First-principles data

CdAg$_2$GeSe$_2$Te$_2$ in No. 5 / r2SCAN+SOC (remark: doubtful: it includes the strain energy of another functional's geometry) / formation energy -0.28 eV per atom
Zn$_3$V in No. 63 / HSE (remark: doubtful: it includes the strain energy of another functional's geometry) / formation energy 0.01 eV per atom
Nb$_2$HfSnS$_8$ in No. 10 / PBEsol+DMFT / maximum long-time d-shell magnetic moment in the paramagnetic phase 0.368 Bohr magnetons / max. d-shell μ$_{inst}$ 1.709 Bohr magnetons / mass enhancement factor 1.173
AlInCu$_2$S$_4$ in No. 121 / PET-OMAD-S (machine-learned potential) (remark: without LO-TO splitting) / highest phonon wavenumber at q = 0 (without LO–TO splitting) 445 cm⁻¹